Computed values

When Nb3CON [Imm2] is calculated with RPA@r²SCAN, the mixing energy relative to Nb3CN2 and Nb3CO2 in the Amm2 structure is -48.15 meV per atom.